Crystal  Symmetry  Functional  Mixing enthalpy with respect to I4/mmm Sr$_2$TeH$_2$ and I4/mmm Sr$_2$SeH$_2$ [meV per atom]
Sr$_4$TeSeH$_4$  P2/m, #10  r2SCAN  10.98